| formula | case | method | remark | result |
|---|---|---|---|---|
| Ru(acac) adsorbed on Ru/Si-terminated CsCl-type RuSi(110) | acac: acetylacetonate | RPBE//rev-vdW-DF2 | the same calculation in rev-vdW-DF2 missed its lab check | formation energy (against Ru(s), CH4(g), H2O(g) and H2(g)) 6.97 eV |
| CH2C(C)CH/Ru(10-11) | - | r²SCAN+rVV10//rev-vdW-DF2 | the same calculation in rev-vdW-DF2 missed its lab check | formation energy (against CH4(g) and H2(g)) 3.53 eV |
| Al(CH3)/Cu(111) | - | RPBE//rev-vdW-DF2 | the same calculation in rev-vdW-DF2 missed its lab check | formation energy (against Al(s), CH4(g) and H2(g)) 0.22 eV |
| RhH(PF3) on the Al/Rh-terminated (110) surface of RhAl | - | r²SCAN+rVV10//rev-vdW-DF2 | the same calculation in rev-vdW-DF2 missed its lab check | formation energy (against Rh(s), HF(g), PH3(g) and H2(g)) -3.31 eV |
| interstitial molecular N2 in amorphous In-Ga-Zn-O with In:Ga:Zn of 2:1:2 | at a site next to a void, relaxing in charge state 0 to molecular N2 with one N not bonded to any metal and the other bonded to Zn at 2.34 Å, Fermi level at the CBM, relative to N2 gas | HSE06 (relaxed in HSE06) | a learned potential made the glass; not checked against measurements; without dispersion; one site in one model | formation energy (charge 0) 1.72 eV |
| O(ads) on NiAl(110), Al/Ni-terminated | - | optB88-vdW//rev-vdW-DF2 | the same calculation in rev-vdW-DF2 missed its lab check | formation energy (against H2O(g) and H2(g)) -0.96 eV |
| interstitial Cl in non-crystalline In-Ga oxide of metal ratio In:Ga = 1:1 | site optimized at q = -1 to chloride, Cl bound to Ga, In and In neighbors at 2.51, 2.74 and 2.79 Å respectively, εF at the CBM, Cl chemical potential from ½Cl2 | HSE06 (relaxed in HSE06) | a learned potential made the glass; not checked against measurements; one site in one model | formation energy (charge -1) -0.36 eV |
| interstitial F in non-crystalline In-Zn oxide of metal ratio In:Zn = 1:5 | site average, EF at the conduction-band edge, referenced to ½F2 | HSE06 | a learned potential made the glass; not checked against measurements | formation energy (charge -1) -3.04 eV |
| one N atom replacing one O atom in amorphous In-Ga oxide (In:Ga atomic ratio 1:5) | in place of an O atom that had three Ga neighbors at 1.83, 1.95 and 1.95 Å, Fermi level at the bottom of the conduction band, with 1/2 N2 and 1/2 O2 as references | DD-PBE0 | a learned potential made the glass; not checked against measurements, and a related check on crystals missed; a single hole may be bound too weakly; one site in one model | formation energy (charge 0) 4.56 eV |
| SiH2N(C(CH3)(NCH3))(CH3) adsorbed on Sc/Si-terminated ScSi(010) (axes c < a < b) | - | optB88-vdW//rev-vdW-DF2 | the same calculation in rev-vdW-DF2 missed its lab check; the program warned about an electronic state | formation energy (against CH4(g), NH3(g), SiH4(g) and H2(g)) 1.93 eV |
| CH3CH2CH2C on the Al-terminated (001) surface of θ-phase CuAl2 | - | rev-vdW-DF2 | this method missed its lab check | formation energy (against CH4(g) and H2(g)) 2.59 eV |
| interstitial H2O (molecular or as 2 OH) in a-In-Ga-Zn-O with In:Ga:Zn = 3:1:2 | at a site beside a void where it rests at charge 0 as two hydroxyls, with O bonded to Zn at 2.06 Å, In at 2.14 Å, and O bonded to Ga at 1.96 Å, In at 2.34 Å, Fermi level at the conduction band minimum, against water vapour | HISS | a learned potential made the glass; not checked against measurements, and a related check on crystals missed; without dispersion; one site in one model | formation energy (charge 0) -0.86 eV |